Simulation summary

## alpha-aluminum(III) oxide [R-3c], Ta at an interstitial site, charge +1, spin 1, about S6 symmetry, nucleus: Al with 6 O at 1.82 to 2.01 Å, 2.87 Å from the atom with the most spin, mean of 6 alike
r²SCAN on HSE06 geometries results
remark: the isotropic part lacks core polarization
²⁷Al isotropic hyperfine coupling constant: 2.20 MHz
axial part b of the aluminum-27 hyperfine interaction (A∥ = A_iso + 2b): 0.60 MHz

## wurtzite AlN [P63mc], Sc on Al's site next to Y on Al's site, charge -1, spin 1/2, about C1 symmetry, nucleus: Al with 4 N at 1.85 to 1.90 Å, 5.4 Å from the atom with the most spin
PBEsol on HSE06 geometries results
remark: rough, as it's sensitive to the k-mesh; the isotropic part lacks core polarization
²⁷Al isotropic hyperfine coupling constant: 23.2 MHz
axial part b of the aluminum-27 hyperfine interaction (A∥ = A_iso + 2b): 0.46 MHz